With LAK, we obtain for LaTiNO<sub>2</sub> (Pmma) a computed band gap of 1.29 eV.